Cl on Se's site in free-standing monolayer WSe2 (2H) under 2% biaxial compression | HSE (remark: not checked against measurements) | formation energy when neutral (from Cl2 gas and solid Se): 1.46 eV
Cl on N's site beside Cl on N's site in free-standing monolayer h-BN | HSE (remark: not checked against measurements) | formation energy when neutral (from Cl2 gas and N2 gas): 7.94 eV
a vacancy of Mo beside O on Se's site in free-standing monolayer 2H-MoSe2 | r²SCAN+rVV10 (remark: not checked against measurements) | formation energy when neutral (from O2 gas, bcc Mo and solid Se): 4.24 eV